Calculated properties

[ωB97M-V/SMD//B3LYP-D4] first transition state in the aqueous cleavage of the Ti-N bond of Ti(OOH)(OH)2-NHTi(OH)3 (a cluster model of titanium nitride in peroxide) by HCl, 3 further explicit waters, etchant at 1 mol/L, its parts already together, a path on which the metal first binds the new group; at this point: Ti-Cl forms: Ti-N Wiberg bond order (bond to the leaving group) = 0.61, Ti-Cl Wiberg bond order (forming bond) = 0.20